formula, space group, method, remark, ΔH_mix relative to CsCrTe2 (R-3m) and KCrTe2 (R-3m) [meV atom⁻¹]
CsK2Cr3Te6, #12, vdW-DF-cx, doubtful: it includes the strain energy of another functional's geometry, 8.505